We ran r2SCAN on orthorhombic AlCa3Sb3 (Pnma) and found that its density ρ is 4.09 g cm⁻³, its decomposition energy ΔEd (compound minus competing phases) is -15 meV/atom and its cohesive energy is 3.52 eV/atom. Measurements on it find a density of 4.14 g/cm³ (theoretical density from unit cell).
We ran r2SCAN+rVV10 on monoclinic Er3Nd2Te6 (C2/m) and found that its enthalpy of formation is -1.65 eV/atom.
We ran Boltzmann equation in r2SCAN on rhombohedral Gd4NaS5 (R-3m) (temperature: 300) and found that its r2SCAN BTE mode-averaged phonon linewidth normalized by frequency at room temperature is 0.79 % and its wave-like tunneling fraction of the lattice thermal conductivity at room temperature from the Boltzmann transport equation with r2SCAN is 0.97 %.
When La3Ir2Zn3 (Cmcm) is calculated with r2SCAN, the calculated electronic band gap is 0.00 eV.